[r2SCAN meta-GGA] ZrCo4Cd in F-43m: crystallographic density Dx = 8.84 g/cc, cohesive energy per atom = 4.39 eV/atom, electronic DOS g(EF) = 1.133 per eV per atom
[r2SCAN+rVV10] GeSiS3 in P21/c: crystallographic density Dx = 2.83 g/cc, decomposition energy ΔEd (compound minus competing phases) = 26 meV atom⁻¹, cohesive energy per atom = 4.15 eV/atom
[r2SCAN meta-GGA] Zr9C3As4N3 in R3m: crystallographic density Dx = 6.92 g/cc, decomposition energy ΔEd (compound minus competing phases) = 175 meV atom⁻¹, cohesive energy per atom = 6.50 eV/atom, electronic DOS g(EF) = 0.41 per eV per atom
[r2SCAN meta-GGA] cubic silver orthovanadate in P4̄3n, No. 218: crystallographic density Dx = 6.41 g/cc, cohesive energy per atom = 4.31 eV/atom
[r2SCAN+rVV10] cubic Eu₂H₆Ru in Fm3̄m, No. 225: crystallographic density Dx = 6.68 g/cc, decomposition energy ΔEd (compound minus competing phases) = -208 meV atom⁻¹, cohesive energy per atom = 3.53 eV/atom
[r2SCAN meta-GGA] tetragonal cerium niobate in I4₁/amd, No. 141: crystallographic density Dx = 5.10 g/cc, decomposition energy ΔEd (compound minus competing phases) = 81 meV atom⁻¹, cohesive energy per atom = 6.93 eV/atom
[r2SCAN meta-GGA] hexagonal Al₃B₅Ga in P6̄m2, No. 187: crystallographic density Dx = 3.77 g/cc, cohesive energy per atom = 4.97 eV/atom, electronic DOS g(EF) = 0.152 per eV per atom
[r2SCAN+rVV10] rhombohedral F₆GaY in R3̄, No. 148: crystallographic density Dx = 4.15 g/cc, decomposition energy ΔEd (compound minus competing phases) = 61 meV atom⁻¹, cohesive energy per atom = 5.27 eV/atom
[r2SCAN meta-GGA] AcAg35 in P-6m2: crystallographic density Dx = 10.24 g/cc, decomposition energy ΔEd (compound minus competing phases) = 55 meV atom⁻¹, cohesive energy per atom = 2.86 eV/atom, electronic DOS g(EF) = 0.30 per eV per atom
[r2SCAN meta-GGA] tetragonal La₂Ru in P4₂/mnm, No. 136: crystallographic density Dx = 6.54 g/cc, cohesive energy per atom = 5.00 eV/atom, electronic DOS g(EF) = 0.392 per eV per atom
[r2SCAN+rVV10] hexagonal N₆Sc₇Tl₂ in P6₃/mmc, No. 194: crystallographic density Dx = 6.49 g/cc, decomposition energy ΔEd (compound minus competing phases) = 29 meV atom⁻¹, cohesive energy per atom = 6.03 eV/atom, electronic DOS g(EF) = 0.23 per eV per atom
[r2SCAN meta-GGA] cubic Mg₆Ni₁₆P₇ in Fm3̄m, No. 225: crystallographic density Dx = 6.36 g/cc, decomposition energy ΔEd (compound minus competing phases) = 22 meV atom⁻¹, cohesive energy per atom = 4.27 eV/atom, electronic DOS g(EF) = 0.39 per eV per atom
[r2SCAN meta-GGA] trigonal Hf₄N₃Sb₂ in P3̄m1, No. 164: crystallographic density Dx = 11.03 g/cc, decomposition energy ΔEd (compound minus competing phases) = 113 meV atom⁻¹, cohesive energy per atom = 6.31 eV/atom, electronic DOS g(EF) = 0.33 per eV per atom
[r2SCAN meta-GGA] CoOs3Si4 in Im-3m: crystallographic density Dx = 12.50 g/cc, decomposition energy ΔEd (compound minus competing phases) = 131 meV atom⁻¹, cohesive energy per atom = 6.24 eV/atom, electronic DOS g(EF) = 0.27 per eV per atom
[r2SCAN meta-GGA] tetragonal MoSiTb in P4/nmm, No. 129: crystallographic density Dx = 8.03 g/cc, decomposition energy ΔEd (compound minus competing phases) = 34 meV atom⁻¹, electronic DOS g(EF) = 0.51 per eV per atom
[r2SCAN+rVV10] tetragonal AlBCdS₄ in I4̄, No. 82: crystallographic density Dx = 3.46 g/cc, decomposition energy ΔEd (compound minus competing phases) = 31 meV atom⁻¹, cohesive energy per atom = 4.21 eV/atom
[r2SCAN meta-GGA] tetragonal C₄NTi₄V in I4/m, No. 87: crystallographic density Dx = 5.17 g/cc, decomposition energy ΔEd (compound minus competing phases) = 52 meV atom⁻¹, cohesive energy per atom = 6.94 eV/atom, electronic DOS g(EF) = 0.32 per eV per atom
[r2SCAN+U] rhombohedral vanadium(II) phosphate in R3̄m, No. 166: crystallographic density Dx = 4.24 g/cc, decomposition energy ΔEd (compound minus competing phases) = 41 meV atom⁻¹
[r2SCAN meta-GGA] tetragonal AlAuPd₆ in P4/mmm, No. 123: crystallographic density Dx = 11.91 g/cc, decomposition energy ΔEd (compound minus competing phases) = 13 meV atom⁻¹, cohesive energy per atom = 4.31 eV/atom, electronic DOS g(EF) = 0.82 per eV per atom
[DFT (PBEsol)] hexagonal AlN₄TaTi₂ in P6₃/mmc, No. 194: crystallographic density Dx = 7.95 g/cc, decomposition energy ΔEd (compound minus competing phases) = 123 meV atom⁻¹, electronic DOS g(EF) = 0.58 per eV per atom
[rev-vdW-DF2] monoclinic C₁₁F₂₄Ge in Pc, No. 7, spin-paired calculation: crystallographic density Dx = 2.19 g/cc
[r2SCAN meta-GGA] KGd3MgHfO8 in P-421m: crystallographic density Dx = 7.18 g/cc, decomposition energy ΔEd (compound minus competing phases) = 57 meV atom⁻¹, cohesive energy per atom = 6.49 eV/atom
[r2SCAN meta-GGA] Ti3O4 in I4/mmm: crystallographic density Dx = 4.97 g/cc, decomposition energy ΔEd (compound minus competing phases) = 40 meV atom⁻¹, cohesive energy per atom = 6.65 eV/atom, electronic DOS g(EF) = 0.30 per eV per atom
[r2SCAN meta-GGA] triclinic Al₁₂Gd₁₂O₃₅ in P1, No. 1: crystallographic density Dx = 7.41 g/cc, decomposition energy ΔEd (compound minus competing phases) = 25 meV atom⁻¹, cohesive energy per atom = 6.76 eV/atom